Computed values

Within r2SCAN, Ni40IrTe32 (Pm) (remark: the magnetic order is undecided) is found to have a net magnetic moment of 0.00 μB per atom.

a Pd2Rh4Ru(0001) slab (R-3m) was studied in PBEsol, where its surface energy equals 1.61 J/m².